Computed values

| formula | case | theory | remark | ΔΔE_ads vs. clean surface (positive = weaker binding) [eV] |
|---|---|---|---|---|
| MoO2Br2 adsorbed on Mo(110) with an Si precoverage of 10.7 nm⁻² | 1.12 nm² cell | rev-vdW-DF2 | this method missed its lab check on clean surfaces; an adsorbed state may be short-lived; it may split as it lands | 3.06 |